formula & symmetry & system & functional & remark & energy of substitution [eV] \\
\hline
Ti3NbCo8 & Cm & Ag substituting for Ti (next to 12 Co and 4 Ti), 1 in 9 & r2SCAN+SOC & doubtful: it includes the strain energy of another functional's geometry & 1.71 \\